Calculated properties

SiGe in R3m (+0.5% biaxial strain in the (11-20) plane) was studied in PET-OMat-S (machine-learned potential), where its strain energy equals 0.541 meV per atom and its mean in-plane normal stress in the tension-positive convention equals 0.810 GPa.

TeO₃ in R3̄c (+1.12% shear strain between [0001] and [11-20]) was studied in MACE-MPA-0+D3(BJ) (machine-learned potential), where its strain energy equals 0.671 meV per atom and its shearing stress equals 1.633 GPa.

InGaSeTe in R3m (+1.5% biaxial strain in the (0001) plane) was studied in PBE+D4, where its strain energy equals 3.118 meV per atom and its mean in-plane normal stress in the tension-positive convention equals 1.101 GPa.

AuCuSn₂ in P3̄m1 (+3.6% uniaxial strain along [0001]) was studied in PET-OMat-S (machine-learned potential), where its strain energy equals 6.737 meV per atom and its σ_uniaxial (tensile > 0) equals 2.768 GPa.

Within DFT-LDA, Ti₂N₂ClBr in Pmm2 (-1.5% biaxial strain in the (001) plane) is found to have a strain energy of 6.335 meV per atom and a mean in-plane normal stress in the tension-positive convention of -4.181 GPa.

Within CHGNet 0.3.0 (machine-learned potential), FeCoB2 in Pmn21 (+1.5% uniaxial strain along [010]) is found to have a strain energy of 0.774 meV per atom and a σ_uniaxial (tensile > 0) of 2.048 GPa.

Within MEAM (force field), FePd in R3̄m (-2% biaxial strain in the (0001) plane) is found to have a strain energy of 12.36 meV per atom and a mean in-plane normal stress in the tension-positive convention of -7.633 GPa.

Ba2TiSnO6 in P4/mmm (+2% biaxial strain in the (110) plane) was studied in MACE-MPA-0 (machine-learned potential), where its strain energy equals 8.946 meV per atom and its mean in-plane normal stress in the tension-positive convention equals 4.991 GPa.

Within PET-OMat-S (machine-learned potential), Mg3Se2Te in P3m1 (+1.5% biaxial strain in the (0001) plane, other dimensions held) is found to have a strain energy of 3.753 meV per atom and a mean in-plane normal stress in the tension-positive convention of 1.323 GPa.

Sn4S5Se3 in Cm (-2.4% biaxial strain in the (001) plane) was studied in SevenNet-0 (machine-learned potential), where its strain energy equals 6.576 meV per atom and its mean in-plane normal stress in the tension-positive convention equals -1.798 GPa.

MgSiPAs in R3m (+3% biaxial strain in the (0001) plane, other dimensions held) was studied in PET-MAD-S 1.6 (machine-learned potential), where its strain energy equals 15.04 meV per atom and its mean in-plane normal stress in the tension-positive convention equals 3.381 GPa.

NbMo₂Se₄ in C2/m (+3% uniaxial strain along [001], other dimensions held) was studied in SevenNet-l3i5 (machine-learned potential), where its strain energy equals 4.791 meV per atom and its σ_uniaxial (tensile > 0) equals 2.350 GPa.

Within DFT (PBEsol), BaPd2PAs in P4/mmm (+2% biaxial strain in the (001) plane) is found to have a strain energy of 6.101 meV per atom and a mean in-plane normal stress in the tension-positive convention of 2.607 GPa.

HfTa4W2C7 in R3m (+1.5% biaxial strain in the (0001) plane) was studied in PET-OMat-S (machine-learned potential), where its strain energy equals 8.379 meV per atom and its mean in-plane normal stress in the tension-positive convention equals 7.906 GPa.

Nb₂Cr₂CN in P4mm (-0.75% biaxial strain in the (001) plane) was studied in PET-OMAD-S (machine-learned potential), where its strain energy equals 2.317 meV per atom and its mean in-plane normal stress in the tension-positive convention equals -4.538 GPa.

Within DFT (PBEsol), Si2GeO6 in C222 (+1.6% biaxial strain in the (001) plane, other dimensions held) is found to have a strain energy of 5.095 meV per atom and a mean in-plane normal stress in the tension-positive convention of 3.822 GPa.